Calculated properties

r²SCAN+rVV10 run on anti-PbCl2-type Rb2Te finished: calculated least direct gap = 2.26 eV
HSE06 hybrid DFT run on cubic BaSO4 finished: calculated least direct gap = 6.12 eV, density = 3.94 g/cm³, energy above competing phases = 145 meV/atom; vs measured: BaSO4 (orthorhombic, Pnma): density = 4.5 g/cm³ (298 K)
HSE06 hybrid DFT run on tetragonal KYBe4N4 [I4/mcm] finished: calculated least direct gap = 3.30 eV
DFT (PBEsol) run on LaBO3 [Pnma] finished: calculated least direct gap = 4.77 eV
HSE06 hybrid DFT run on Na2CoO3 [Cmc21] finished: calculated least direct gap = 3.01 eV, density = 2.98 g/cm³
HSEsol run on trigonal LaYCu2Te4 [P-3m1] finished: calculated least direct gap = 1.19 eV, density = 6.31 g/cm³
r²SCAN+U run on rhombohedral CoPtO3 [R-3] finished: calculated least direct gap = 2.13 eV
HSE06 hybrid DFT run on titanite-type CaSi2O5 finished: calculated least direct gap = 7.18 eV, density = 3.64 g/cm³, energy above competing phases = 89 meV/atom
r2SCAN meta-GGA run on orthorhombic SrThO3 [Pnma] finished: calculated least direct gap = 4.64 eV
DFT (PBE) run on orthorhombic YBS3 [Pna21] finished: calculated least direct gap = 2.36 eV
PBE0 run on orthorhombic AlBO2F2 [Pnma] finished: calculated least direct gap = 9.38 eV, density = 3.42 g/cm³, energy above competing phases = 186 meV/atom
HSE06 hybrid DFT run on hexagonal BaAgAs [P-6m2] finished: calculated least direct gap = 0.93 eV, density = 6.31 g/cm³